Formula & Space group & Case & Theory & Net spin on all the Ru atoms [electrons] & Net spin on all the Si atoms [electrons] \\
\hline
diamond cubic Si & Fd-3m & interstitial Ru, charge -1, spin 1/2, about D2d symmetry & HSE06 & 0.69 & 0.31 \\